| Compound | Space group | Case | Method | Remark | Formation energy [eV] |
|---|---|---|---|---|---|
| In2GaAlSb4 | P1, no. 1 | point defect V(Al)^{×}, 32-atom cell, from the pure elements | r2SCAN | - | 2.76 |
| Sn2Ge3Se3Te2 | Cm, no. 8 | point defect Sn(Ge)^{×} (site 1 of 3), 30-atom cell, from the pure elements | MACE-MPA-0 (machine-learned potential) | - | -0.31 |
| HfSSe | P3m1, no. 156 | point defect Se(i)^{×}, under +1.5% of biaxial strain in the (0001) plane, 27-atom cell, from the pure elements | r2SCAN | doubtful: it includes the strain energy of another functional's geometry | 2.68 |
| Li3AlGa2S3Se3 | Cm, no. 8 | point defect V(Li)^{×} (site 2 of 2), 36-atom cell, from the pure elements | PET-OMat-S+D3(BJ) (machine-learned potential) | - | 2.50 |
| W2S3Te | Imm2, no. 44 | point defect S(W)^{×} (site 3 of 3), 24-atom cell, from the pure elements | PBE+D3(BJ) | - | 5.18 |
| Zr3GeO8 | I-42m | neutral Zr vacancy (8-fold site), 24-atom cell, from the pure elements | PBE | - | 16.60 |
| Au2BiSbTe4 | P1 | neutral Au vacancy (site 1 of 2), 32-atom cell, from the pure elements | PBE+D3(BJ) | doubtful: it includes the strain energy of another functional's geometry | 0.49 |
| vysotskite (PdS) | - | point defect V(Pd)^{×} (site 2 of 3), 32-atom cell, Pd-rich | PET-MAD-S 1.6 (machine-learned potential) | - | 2.40 |
| Mg3CdZn2O6 | P3m1 | neutral Zn vacancy (site 2 of 2), 36-atom cell, from the pure elements | PET-OMat-S+D3(BJ) (machine-learned potential) | - | 5.25 |
| SnGe7Si4 | P3m1, no. 156 | point defect V(Ge)^{×} (site 2 of 7), 36-atom cell, from the pure elements | PBEsol | - | 0.69 |
| Ti2GaAl | Cmmm | neutral Ga vacancy, 32-atom cell, from the pure elements | PET-OMAD-S (machine-learned potential) | - | 2.84 |
| Sb2SeTe2 | P1, no. 1 | point defect V(Sb)^{×} (site 6 of 6), 30-atom cell, from the pure elements | PBE+D3 | doubtful: it includes the strain energy of another functional's geometry | 1.16 |
| Ti3AlC | Pm-3m, no. 221 | point defect C(Al)^{×}, 35-atom cell, from the pure elements | PBEsol | - | 2.94 |
| SiGe | P1, no. 1 | point defect Li(i)^{×}, 32-atom cell, Ge-rich | r2SCAN | doubtful: it includes the strain energy of another functional's geometry | 0.44 |
| MgZn3S4 | P3m1, no. 156 | point defect V(S)^{×} (site 1 of 4), 32-atom cell, from the pure elements | r2SCAN | doubtful: it includes the strain energy of another functional's geometry | 4.04 |
| Cs2PtI6 | Fm-3m, no. 225 | point defect V(Cs)^{×}, 36-atom cell, from the pure elements | SevenNet-l3i5+D3(BJ) (machine-learned potential) | - | 3.71 |
| TaSiAs | P4/nmm | neutral Si vacancy, 24-atom cell, from the pure elements | PBE | doubtful: it includes the strain energy of another functional's geometry | 1.97 |
| MgPbZr2S6 | Pm, no. 6 | point defect Pb(i)^{×}, 30-atom cell, from the pure elements | PET-MAD-S 1.6 (machine-learned potential) | - | 0.22 |
| InGa2AlSb4 | P1, no. 1 | point defect Al(Ga)^{×} (site 1 of 2), 32-atom cell, from the pure elements | PET-MAD-S 1.6 (machine-learned potential) | - | -0.06 |
| SrSO3 | P21/m, no. 11 | point defect Li(i)^{×}, 30-atom cell, from the pure elements | revPBE+D3(BJ) | doubtful: it includes the strain energy of another functional's geometry | 1.48 |
| Hf2Zr2CN3 | P-3m1 | neutral N-on-C antisite, 32-atom cell, from the pure elements | SevenNet-l3i5 (machine-learned potential) | - | -1.93 |
| SnSiO4 | I41/amd | neutral Si-on-Sn antisite, 36-atom cell, from the pure elements | LDA | - | -0.47 |
| 2H-WTe2 | - | point defect W(Te)^{×}, under +2.4% of biaxial strain in the (0001) plane, 24-atom cell, W-rich | PBEsol | doubtful: it includes the strain energy of another functional's geometry | 4.68 |
| Ca3LaSi8 | P-4m2, no. 115 | point defect O(i)^{×}, 24-atom cell, from the pure elements | PBE | - | -3.14 |
| Fe2B | I4/mcm, no. 140 | point defect H(i)^{×}, 24-atom cell, B-rich | MACE-MPA-0 (machine-learned potential) | - | 0.59 |
| Hf2SSe2Te | P3m1, no. 156 | point defect S(Hf)^{×} (next to 3 Se and 3 Te), 24-atom cell, from the pure elements | r2SCAN+rVV10 | doubtful: it includes the strain energy of another functional's geometry | 4.51 |
| NdLaTe6 | - | point defect V(Te)^{×} (next to 2 Nd and 4 Te) in a sheet, 32-atom cell, from the pure elements | PET-OMat-S (machine-learned potential) | - | 0.54 |
| InGa3Al2N6 | P3m1, no. 156 | point defect V(Ga)^{×} (site 3 of 3), 36-atom cell, from the pure elements | LDA | doubtful: it includes the strain energy of another functional's geometry | 7.93 |
| MgZnSSe | P3m1, no. 156 | point defect V(Se)^{×} (site 4 of 4), 48-atom cell, from the pure elements | AM05 | doubtful: it includes the strain energy of another functional's geometry | 3.86 |
| Na2NBr | P-6m2, no. 187 | point defect He(i)^{×}, 32-atom cell, from the pure elements | r2SCAN | doubtful: it includes the strain energy of another functional's geometry | 0.29 |
| TaAsBr | - | point defect V(As)^{×} in a sheet, 36-atom cell, from the pure elements | PET-OMat-S (machine-learned potential) | - | 1.47 |
| Cd5ZnS2Se4 | P3m1, no. 156 | point defect Se(S)^{×} (site 2 of 2), 36-atom cell, from the pure elements | PBEsol | - | 0.13 |